Computed values

At the DFT (r2SCAN) level, a chromium atom occupying a gallium lattice site (Cr$_{\mathrm{Ga}}$) in IGZO (P2/m) (cation-ordered structure, total magnetic moment 1 μB for q = +2 and 2 μB for q = +1) (remark: such values missed their lab check) shows an effective phonon energy (charge +2, along the +2/+1 configuration coordinate) of 32 meV, a relaxation energy (charge +1, from the geometry of charge +2) of 0.91 eV, a Huang Rhys factor (charge +1, from the geometry of charge +2) of 24, an effective phonon energy (charge +1, along the +2/+1 configuration coordinate) of 32 meV and an emission width at 0 K (electron capture at charge +2) of 0.48 eV.
At the rev-vdW-DF2 level, CH$_3$Cl* -> CH$_3$* + Cl* on δ-Ni$_2$Si(100) with Ni termination, in the b < a < c setting (remark: this method missed its lab check) shows an activation barrier from the adsorbed reactant of 0.70 eV and an energy of the transition state relative to the gas-phase reactant of -0.07 eV.
According to ωB97M-V//r2SCAN+rVV10, trimethylgallium adsorbed on clean GaAs(110) (coverage 0.74 per nm², reacted: split into GaC2H6 (on As) and CH3 (on Ga), 1 Ga-C bond opened) (remark: the same calculation in r2SCAN+rVV10 missed its lab check; other products may be lower) has a reactive adsorption energy from the gas (negative if exothermic) of -1.48 eV.
According to ωB97M-V//ωB97X-D3(BJ), neutral loss of NH$_2$ on electron ionization of gaseous HfCl(NH$_2$)$_3$ (products: HfCl(NH$_2$)$_2$⁺ + NH$_2$ + 2 e⁻) (remark: not checked against measurements) has a thermochemical threshold energy at 0 K of 11.07 eV.
According to DFT (r2SCAN), the Σ59 (553)[1-10] symmetric tilt grain boundary in bcc Mo (remark: this method missed its lab check) has a grain boundary energy of 2.148 J/m² and an excess volume per area of 0.25 Å.
According to DFT (r2SCAN), Rh on Au's site at the intrinsic stacking fault on (111) in Au (Fm-3m) has a Bader charge of Rh (on the site nearest the fault plane) of 0.14 e, a distance from Rh to its nearest atom (on the site nearest the fault plane) of 2.879 Å, a Bader charge of Rh (far from the fault) of 0.14 e, a distance from Rh to its nearest atom (far from the fault) of 2.874 Å and a relaxation volume (far from the fault) of -4.2 Å³.
According to DD-PBE0 on HSE06 geometries, a cobalt–aluminum defect pair (Co$_{\mathrm{i}}$–Al$_{\mathrm{Si}}$) in silicon-I (charge 0, spin 1, about C3v symmetry, nucleus: Co with 1 Al at 2.42 Å and 9 Si at 2.47 to 2.77 Å, part of the defect and with the most spin) (remark: not checked against measurements) has a quadrupole coupling eQVzz/h of ⁵⁹Co of 13.8 MHz.
At the r2SCAN+rVV10 level, a free-standing (111) slab of polar orthorhombic (Pca21) ZrO$_2$ with 5 cation layers (polarization along c, 1 NH$_2$⁻ adsorbed on the positive surface and 1 H⁺ on the negative surface per 46 Å² cell) (remark: not checked against measurements) shows an effective coordination number in cation layer 1 (counted from the polarization's positive face) of 6.0, an effective coordination number in cation layer 2 (counted from the polarization's positive face) of 6.7, an effective coordination number in cation layer 3 (counted from the polarization's positive face) of 6.8, an effective coordination number in cation layer 4 (counted from the polarization's positive face) of 6.7 and an effective coordination number in cation layer 5 (counted from the polarization's positive face) of 5.8.
According to transition-state theory on PBE0-D3(BJ), the gas-phase reaction Mo(NMe2)6 + H2O → Mo(NMe2)5(OH) + HNMe2 (remark: not checked against measurements; the barrier from the reactants' complex may be much higher) has a log10 of the rate per molecule in s⁻¹ under 100 Pa of the co-reactant (200 °C) of -19.2, a log10 of the rate per molecule in s⁻¹ under 100 Pa of the co-reactant (300 °C) of -15.5 and a log10 of the rate per molecule in s⁻¹ under 100 Pa of the co-reactant (400 °C) of -12.9.
At the HSE06-D3(BJ)//r2SCAN+rVV10 level, the reaction Hf* + 4 F* + NH3(g) → Hf vacancy + HfF4(NH3)(g) at a top Hf atom (originally bonded to 6 F) on HfF$_4$ surface with (100) orientation (1.52 nm² supercell) (remark: not checked against measurements) shows an overall reaction energy per atom removed of 2.17 eV.
At the r2SCAN+rVV10 level, wurtzite Al$_{0.67}$Sc$_{0.33}$N alloyed with B at 8.33% of the cation sites ((0001) growth plane, -3% biaxial strain, disorder represented by a single quasi-random Al$_{28}$Sc$_{16}$B$_4$N$_{48}$ supercell) shows an effective coordination number of N of 3.1 and a mean bond length of N of 1.823 Å.
According to HISS, near-interface C_Si in SiO$_2$/4H-SiC (polar faces) (4H-SiC(000-1)/SiO$_2$, C face, interface 2, 1.4 Å inside the SiC, site coordination 4 C) (remark: one site in one model; includes a wider rearrangement of the stack; the same calculation in HSE06 missed its lab check) has an effective correlation energy U (charge +1) of -1.24 eV and an effective correlation energy U (charge -1) of -0.04 eV.